According to PBEsol, a neutral Cu antisite on the Co site in CoCu3Ni4 (space group P2/m) (32-atom host supercell) has an average outward movement of the atoms coordinating the defect site of 0.016 Å and a maximum host-atom displacement of 0.065 Å.